Calculated properties

- W3Cu2 (space group I4/mmm): PET-OMat-S (machine-learned potential) bulk modulus K 225 GPa
- Sr3SSe2 (space group P-3m1): PET-MAD-S 1.6 (machine-learned potential) bulk modulus K 47 GPa
- Nb2VC3 (space group P4/mmm): PET-OMat-S (machine-learned potential) bulk modulus K 287 GPa
- Rb3AuSeS (space group R3c): DFT-PBEsol bulk modulus K 18 GPa
- Al4P3N (space group P-43m): GFN1-xTB (tight binding) bulk modulus K 74 GPa
- ZrTi2Ag (space group P4/mmm): DFT-PBEsol bulk modulus K 115 GPa
- In3Ga5Sb8 (space group P3m1): PET-OMat-S (machine-learned potential) bulk modulus K 40 GPa
- Hf2RuN3 (space group I4/mmm): DFT-PBEsol bulk modulus K 273 GPa
- Ca2NiPtGa (space group Imm2): DFT-PBEsol bulk modulus K 78 GPa
- NbNiGe (space group P63mc): DFT-PBEsol bulk modulus K 184 GPa
- Ga2AlBAs4 (space group P-42m): DFT (LDA) bulk modulus K 88 GPa
- TiNbGe (space group P4/nmm): DFT-PBEsol bulk modulus K 170 GPa